Formula; Space group; System; Theory; Ionization potential [eV]
LuHOSe; P21/m; (010) surface, 7.8 Å film; PBEsol; 5.05
(010) ZnHg2Te3 surface; Cc; thickness t = 20.3 Å; r²SCAN; 5.12
Ga2SeS; P2/m; two-dimensional (2D) nanosheet, 2 monolayers; r2SCAN+D3(BJ); 5.85
SnGe4Se4Te; R3m; (11-20) surface, 4.0 Å film; HSE06; 5.23